compound; case; method; remark; result
low-density non-crystalline InGaZnO4 (mass density 5.53 g/cm³); "O atom (of a hydroxyl; neighbours Ga at 1.88 Å (which has 4 O), In at 2.18 Å (5 O); H at 0.988 Å; 0.99 Å from the defect) at interstitial H (charge +1; as a hydroxyl; nearest metals Ga at 2.3 Å, In at 2.8 Å, In at 2.9 Å, In at 3.2 Å and In at 3.3 Å)"; r2SCAN ΔSCF; "a learned potential made the glass; without the cell's charged background, about 0.2 eV higher per unit of positive charge"; O 1s core-level binding energy shift relative to the O average in the defect-free film 1.34 eV
bare Ru(0001); "tricarbonyl(trimethylenemethane)ruthenium adsorbed on a full inhibitor layer of hexanethiol (bound by HexSH → C6H13S* + ½ H2; 5.7 per nm²), less one molecule per cell,, 1.57 nm² cell"; transition-state theory on r2SCAN+rVV10; "not checked against measurements; with estimated vibrations"; "activation energy for molecular desorption from the Arrhenius equation at 250 °C 0.48 eV; log10 of the pre-exponential factor for molecular desorption in s⁻¹ at 250 °C 17.6; log10(k_des/s⁻¹) for molecular desorption at 150 °C 11.9; log10(k_des/s⁻¹) for molecular desorption at 250 °C 13.0"
wurtzite ZnO with Se on 4.17% of the anion sites; stress-free, Zn48O46Se2 cell; HSE06 hybrid DFT; not checked against measurements; stiffened longitudinal acoustic velocity along c 6.37 km s⁻¹
zinc–rhodium neutral-atom pair in isolation; most stable electronic state found, E = 0 for the dissociated atoms; scalar-relativistic CCSD(T); "not checked against measurements; less sure, as one determinant describes the pair poorly"; interatomic potential at 1.2 Å 55.47 eV
Al diffusion along the coincidence interface of Cu(111) with N-terminated WC-type TaN(0001); 4:3 surface unit cells, twist angle 30°, in-plane strain in TaN of -0.6% and -0.6%; RPBE; "the same calculation in r2SCAN missed its lab check; an idealized interface"; "diffusion activation energy along [-101], including any defect formation 0.66 eV; diffusion activation energy along [1-21], including any defect formation 0.66 eV; activation energy in the easiest direction minus the bulk value -0.98 eV; activation energy in the easiest direction minus the bulk value, plus the segregation energy -1.55 eV"
reaction Ti(CH3CH(CH3)O)(CH3C(CH3)O)* → Ti(CH3CH(CH3)O)* + CH3C(CH3)O* on Si-terminated C54-TiSi2(111); -; rev-vdW-DF2; the barrier may be too low, as DFT didn't follow the whole path; "breaking Ti-O bond distance at the TS 2.54 Å; imaginary frequency of the transition state (magnitude, rigid slab) 61 cm-1; q_Bader(ads) at the TS 0.76 e; E_ZPE(TS) − E_ZPE(IS) -0.03 eV"
borosilicate glass (BSG) with 4 B atoms per 15 Si atoms (Si30B8O72 cell); reaction B-O + NH3 → B-NH2 + H-O of one molecule with one B-O bond, at one 1.36 Å bond chosen for a low-energy saddle point, where the B under attack has 3 O neighbours and the leaving O has 1 B and 1 Si, its other bond lying at 141° to this one; r2SCAN+rVV10; the glass is a bond-switching model; "ΔZPE of the pre-reaction complex (vs. free molecule + bare glass) 0.15 eV; change in zero-point energy from the isolated gas molecule and empty glass to the transition state 0.03 eV; ΔZPE of reaction (vs. free molecule + bare glass) 0.10 eV"
Si (silicon); complex of a substitutional Ge impurity and a substitutional Sb impurity, charge +1, atom: Sb with 3 Si at 2.55 Å and 1 Ge at 2.60 Å, part of the defect; r2SCAN ΔSCF; "such values missed their lab check, which had only other elements; one k-point can split like atoms by about 0.3 eV"; "Sb 3d BE shift referenced to the antimony-on-silicon defect with charge +1 -0.04 eV; initial-state contribution to the Sb 3d core-level shift relative to substitutional Sb on the Si site in charge state +1 -0.02 eV; Sb 3d XPS shift due to final-state effects (referenced to antimony substituting for silicon in the +1 charge state) -0.02 eV"